DFT results

* Ac₂MnScO₆ (space group P4/mmm): r2SCAN+U imaginary dielectric function ε_2 (interband only) at 3 eV 0.26, imaginary dielectric function ε_2 (interband only) at 5 eV 0.88
* Ni2Sb3Te (space group Pm): r2SCAN imaginary dielectric function ε_2 (interband only) at 3 eV 18, imaginary dielectric function ε_2 (interband only) at 5 eV 6.8
* HfZrNi₂Cu₂In₂ (space group P4̄m2): r2SCAN imaginary dielectric function ε_2 (interband only) at 0.5 eV 6.5, imaginary dielectric function ε_2 (interband only) at 0.75 eV 37, imaginary dielectric function ε_2 (interband only) at 1 eV 39, imaginary dielectric function ε_2 (interband only) at 1.25 eV 29, imaginary dielectric function ε_2 (interband only) at 1.5 eV 23, imaginary dielectric function ε_2 (interband only) at 2 eV 13
* Ru₂GaAl (space group P4/mmm): r2SCAN imaginary dielectric function ε_2 (interband only) at 3 eV 12, imaginary dielectric function ε_2 (interband only) at 5 eV 5.6
* Sr₂Ag₄AuZn₃ (space group P4̄m2): r2SCAN imaginary dielectric function ε_2 (interband only) at 3 eV 2.9, imaginary dielectric function ε_2 (interband only) at 5 eV 3.6
* MgPdPt (space group Pm): r2SCAN imaginary dielectric function ε_2 (interband only) at 3 eV 9.9, imaginary dielectric function ε_2 (interband only) at 5 eV 5.0
* Mg6In5Bi (space group Immm): r2SCAN imaginary dielectric function ε_2 (interband only) at 0.5 eV 119, imaginary dielectric function ε_2 (interband only) at 0.75 eV 59, imaginary dielectric function ε_2 (interband only) at 1 eV 47, imaginary dielectric function ε_2 (interband only) at 1.25 eV 23, imaginary dielectric function ε_2 (interband only) at 1.5 eV 19, imaginary dielectric function ε_2 (interband only) at 2 eV 19
* Tb₂BiO₂ (space group I4/mmm): r2SCAN imaginary dielectric function ε_2 (interband only) at 0.5 eV 10, imaginary dielectric function ε_2 (interband only) at 0.75 eV 2.1, imaginary dielectric function ε_2 (interband only) at 1 eV 0.83, imaginary dielectric function ε_2 (interband only) at 1.25 eV 0.38, imaginary dielectric function ε_2 (interband only) at 1.5 eV 0.21, imaginary dielectric function ε_2 (interband only) at 2 eV 0.14
* LiSmSn (space group P6₃mc): r2SCAN imaginary dielectric function ε_2 (interband only) at 0.5 eV 14, imaginary dielectric function ε_2 (interband only) at 0.75 eV 16, imaginary dielectric function ε_2 (interband only) at 1 eV 18, imaginary dielectric function ε_2 (interband only) at 1.25 eV 17, imaginary dielectric function ε_2 (interband only) at 1.5 eV 19, imaginary dielectric function ε_2 (interband only) at 2 eV 19
* FeIr (space group Pm3̄m): r2SCAN imaginary dielectric function ε_2 (interband only) at 0.5 eV 22, imaginary dielectric function ε_2 (interband only) at 0.75 eV 20, imaginary dielectric function ε_2 (interband only) at 1 eV 34, imaginary dielectric function ε_2 (interband only) at 1.25 eV 64, imaginary dielectric function ε_2 (interband only) at 1.5 eV 61, imaginary dielectric function ε_2 (interband only) at 2 eV 47
* Ti₄InC₂As (space group P6̄m2): r2SCAN imaginary dielectric function ε_2 (interband only) at 0.5 eV 41, imaginary dielectric function ε_2 (interband only) at 0.75 eV 32, imaginary dielectric function ε_2 (interband only) at 1 eV 24, imaginary dielectric function ε_2 (interband only) at 1.25 eV 24, imaginary dielectric function ε_2 (interband only) at 1.5 eV 20, imaginary dielectric function ε_2 (interband only) at 2 eV 20
* Sc₆Rh₅In (space group Immm): r2SCAN imaginary dielectric function ε_2 (interband only) at 0.5 eV 150, imaginary dielectric function ε_2 (interband only) at 0.75 eV 55, imaginary dielectric function ε_2 (interband only) at 1 eV 26, imaginary dielectric function ε_2 (interband only) at 1.25 eV 17, imaginary dielectric function ε_2 (interband only) at 1.5 eV 11, imaginary dielectric function ε_2 (interband only) at 2 eV 7.3
* Sc₆SbP₂Se₃ (space group C2/m): r2SCAN imaginary dielectric function ε_2 (interband only) at 3 eV 8.2, imaginary dielectric function ε_2 (interband only) at 5 eV 9.2
* Sc3RuGa3Si2 (space group P-62m): r2SCAN imaginary dielectric function ε_2 (interband only) at 0.5 eV 18, imaginary dielectric function ε_2 (interband only) at 0.75 eV 24, imaginary dielectric function ε_2 (interband only) at 1 eV 28, imaginary dielectric function ε_2 (interband only) at 1.25 eV 21, imaginary dielectric function ε_2 (interband only) at 1.5 eV 19, imaginary dielectric function ε_2 (interband only) at 2 eV 18
* Sc₃RuAl₃Sn₂ (space group P6̄2m): r2SCAN imaginary dielectric function ε_2 (interband only) at 0.5 eV 28, imaginary dielectric function ε_2 (interband only) at 0.75 eV 27, imaginary dielectric function ε_2 (interband only) at 1 eV 28, imaginary dielectric function ε_2 (interband only) at 1.25 eV 21, imaginary dielectric function ε_2 (interband only) at 1.5 eV 22, imaginary dielectric function ε_2 (interband only) at 2 eV 15
* Zr₂Al₃C₄ (space group P6₃/mmc): r2SCAN imaginary dielectric function ε_2 (interband only) at 0.5 eV 0.00, imaginary dielectric function ε_2 (interband only) at 0.75 eV 0.01, imaginary dielectric function ε_2 (interband only) at 1 eV 0.06, imaginary dielectric function ε_2 (interband only) at 1.25 eV 0.59, imaginary dielectric function ε_2 (interband only) at 1.5 eV 3.0, imaginary dielectric function ε_2 (interband only) at 2 eV 6.4